When Sc2TeS (P63/mmc) is calculated with DFT (r2SCAN), the average DOS within approximately ±0.2 eV of the Fermi level is 0.351 states/eV per atom.